Simulation summary

Task: estimate the HSE06 result for Mg$_{3}$Y$_{4}$Co$_{2}$ in P2/m, monoclinic (ε_[100] = +0.75%, uniaxial).
Answer: near-Fermi-level density of states (DOS, window half-width ≈ 0.2 eV) 0.558 states/eV per atom

Task: estimate the PBEsol result for ReRh$_{5}$Ni$_{2}$ in I4/mmm, tetragonal.
Answer: near-Fermi-level density of states (DOS, window half-width ≈ 0.2 eV) 1.209 states/eV per atom, spin polarisation near the Fermi level -11.87 % and largest local spin magnetic moment μ$_{spin}$ 0.313 μB

Task: estimate the vdW-DF2 result for CaMg$_{2}$Ru in Cmcm, orthorhombic.
Answer: near-Fermi-level density of states (DOS, window half-width ≈ 0.2 eV) 0.539 states/eV per atom

Task: estimate the r2SCAN result for Sr$_{2}$ZnGeN in P2$_{1}$/m, monoclinic.
Answer: average volume per atom 23 Å³/atom

Task: estimate the HSE06 result for MoPt$_{2}$Se$_{5}$Te in Cm, monoclinic (ε_[010] = -0.75%, uniaxial).
Answer: calculated VBM–CBM gap 0.5 eV

Task: estimate the LDA result for C49 TiSi$_{2}$ in Cmcm, orthorhombic.
Answer: calculated VBM–CBM gap 0.0 eV
When it is measured, the band gap is 0 eV (C49, metallic, no gap).

Q: What does rev-vdW-DF2 give for Pt$_{2}$ZnGe$_{2}$ in P$\bar{3}$m1, trigonal (at 6 GPa)?
A: The near-Fermi-level density of states (DOS, window half-width ≈ 0.2 eV) is 0.409 states/eV per atom.

Task: estimate the r2SCAN result for Ca5B3O9F in Cm.
Answer: ΔE$_{f}$ -3.3 eV atom⁻¹

Task: estimate the HSE06 result for YSc4InN6 in P3m1.
Answer: unit cell dimension a 3.249 Å, c-axis lattice parameter 15.79 Å, calculated density 5.381 g/cm3 and mean nearest-neighbour distance 2.277 Å

Task: estimate the HSE06 result for Pt$_{5}$Ag in P$\bar{6}$2m, hexagonal.
Answer: ΔE$_{f}$ 0.1 eV atom⁻¹

Q: What does r2SCAN give for In$_{3}$AlNP$_{3}$ in Amm2, orthorhombic?
A: The calculated density is 4.648 g/cm3, the mean nearest-neighbour distance is 2.333 Å, the unit cell dimension a is 3.848 Å, the length of lattice vector b is 7.963 Å, the c-axis lattice parameter is 11.15 Å and the mean bond length between the In site and its 4 nearest neighbours is 2.457 Å.

Q: What does HSE06+D3 give for Ga$_{2}$Te$_{5}$ in Cmc2$_{1}$, orthorhombic?
A: The average volume per atom is 33 Å³/atom.